Q: What does r²SCAN give for Cd incorporated on the In sublattice (Cd_In) in Ca₂PdIn (space group No. 123) (1 in 8)?
A: The energy of substitution is 0.29 eV.

Task: estimate the HSE06 result for Ca incorporated on the K sublattice (Ca_K) (site 1 of 2) in K₄Ta₃NbO₁₂ (space group No. 166) (1 in 8) (remark: doubtful: it includes the strain energy of another functional's geometry).
Answer: energy of substitution -1.59 eV

Q: What does HSE06 give for Sc incorporated on the Ti sublattice (Sc_Ti) in Ti₃Sn (space group No. 221) (1 in 24)?
A: The energy of substitution is 0.06 eV.

Q: What does r²SCAN give for B incorporated on the Ga sublattice (B_Ga) in Sc₂GaAlN₄ (space group No. 6) (1 in 4)?
A: The energy of substitution is 1.03 eV.

Task: estimate the MS0 result for Bi incorporated on the Te sublattice (Bi_Te) (site 2 of 2) in Ge₆SSe₃Te₂ (space group No. 1) (1 in 8) (remark: doubtful: it includes the strain energy of another functional's geometry).
Answer: energy of substitution 1.14 eV

Q: What does MS-B86bl give for Sn substituting for Si in ZrNi2Si2 (space group I4/mmm) (1 in 10) (remark: doubtful: it includes the strain energy of another functional's geometry)?
A: The energy of substitution is 1.74 eV.

Q: What does GGA-PBEsol give for Ag incorporated on the Cu sublattice (Ag_Cu) in ZrNiCuAl (space group No. 216) (1 in 8)?
A: The energy of substitution is 0.66 eV.

Task: estimate the GGA-PBEsol result for As incorporated on the P sublattice (As_P) in CaCu₂P₂ (space group No. 139) (1 in 18).
Answer: energy of substitution 0.31 eV

Q: What does r²SCAN+rVV10 give for Al substituting for Zn in PtAu2Zn (space group P4mm) (1 in 8)?
A: The energy of substitution is -0.94 eV.

Q: What does N12 give for Bi incorporated on the Nb sublattice (Bi_Nb) in M-fergusonite lutetium niobate (1 in 4)?
A: The energy of substitution is 6.96 eV.

Task: estimate the r²SCAN result for Ag incorporated on the Ge sublattice (Ag_Ge) in chalcopyrite zinc germanium arsenide (1 in 8).
Answer: energy of substitution 2.02 eV

Q: What does PET-OMAD-S (machine-learned potential) give for Si incorporated on the B sublattice (Si_B) in LaBS₃ (space group No. 12) (1 in 8)?
A: The energy of substitution is -0.11 eV.

Task: estimate the GGA-PBEsol result for Zn incorporated on the In sublattice (Zn_In) in Zr₄InN₂ (space group No. 63) (1 in 4) (remark: doubtful: it relaxed to a cell whose proportions differ from the given one's by over 8%).
Answer: energy of substitution -0.21 eV

Q: What does HSE06 give for Ga substituting for Ge in Mg2Rh5B2Ge (space group P4/mbm) (1 in 4)?
A: The energy of substitution is -0.27 eV.

Task: estimate the LDA result for S substituting for Se in PbSe2 (space group I4/mcm) (1 in 16).
Answer: energy of substitution -0.16 eV

Q: What does r²SCAN-L give for Li incorporated on the Pd sublattice (Li_Pd) in Zr₂PdAu₃ (space group No. 99) (1 in 4) (remark: doubtful: it includes the strain energy of another functional's geometry)?
A: The energy of substitution is 1.19 eV.